the Bethe-Salpeter equation for an X-ray absorption spectrum (on r²SCAN's bands) gives Li4BeCl6 [#9] (remark: at one of Cl's 6 sites) a Cl K-edge XANES first-peak cross section (BSE) of 0.26 Mb. the Bethe-Salpeter equation for an X-ray absorption spectrum (on r²SCAN's bands) gives Ba3PbCl4F4 [#99] (element: Cl, site: Cl2) (remark: at one of Cl's 4 sites) a Cl K-edge XANES first-peak cross section (BSE) of 0.30 Mb. the Bethe-Salpeter equation for an X-ray absorption spectrum (on r²SCAN's bands) predicts that K2CuCl5 [#107] (remark: at one of Cl's 2 sites) has a Cl K-edge XANES first-peak cross section (BSE) of 0.15 Mb. the Bethe-Salpeter equation for an X-ray absorption spectrum (on r²SCAN's bands) gives K5AuCl4 [C2/m] (remark: at one of Cl's 2 sites) a Cl K-edge XANES first-peak cross section (BSE) of 0.20 Mb.